First-principles data

Calculations on FeB5Si4 in R3m with PBE yield a heat of formation of 0.28 eV/atom.